{"compound": "a-SiO₂ slab with 4.1 surface OH per nm²", "system": "reaction [C5H13O2Si]* + Ru(PhEt)(Et-chd) → [C5H13O2Si]Ru(PhEt)* + Et-chd (Ru(PhEt)(Et-chd) = (1-ethyl-1,4-cyclohexadiene)(ethylbenzene)ruthenium) at a full inhibitor layer of trimethoxy(propyl)silane (bound by Si(nPr)(OMe)3 + H* → SiC5H13O2* + CH4O; 2.8 per nm²), lateral cell area 1.45 nm², under 10 Pa of gas", "method": "transition-state theory on r2SCAN+rVV10", "remark": "not checked against measurements; crowded by its periodic images; from a constrained structure, not a true saddle; one patch of a glass that a learned potential made; the constraint may raise the top; the slab has a lower form; the true top may be higher; with estimated vibrations", "log10 of the net rate per site in s⁻¹, ignoring competing reactions (150 °C)": -31.8, "log10 of the net rate per site in s⁻¹, ignoring competing reactions (250 °C)": -26.1, "log10 of the net rate per site in s⁻¹, ignoring competing reactions (350 °C)": -22.3}